Calculated properties

1. gaseous HfMe(NMe2), name: (dimethylamido)(methyl)hafnium: binary-encounter-Bethe (BEB) theory on Hartree-Fock orbitals with an ωB97M-V threshold (remark: not checked against measurements; Hartree-Fock's electronic state may differ from DFT's; the spin-orbit correction may lower a closed shell slightly too much) σ_ion (total, electron impact, 50 eV) 16.1 Å², σ_ion (total, electron impact, 70 eV) 16.5 Å², σ_ion (total, electron impact, 100 eV) 15.7 Å², σ_ion (total, electron impact, 200 eV) 12.1 Å², σ_ion (total, electron impact, 500 eV) 7.01 Å², σ_ion (total, electron impact, 1000 eV) 4.23 Å²